Calculated properties

Li2HgGeS2Se2 (Fmm2), +2% biaxial strain in the (001) plane
functional: GW (G0W0@HSE06)
computed lowest direct bandgap: 2.654 eV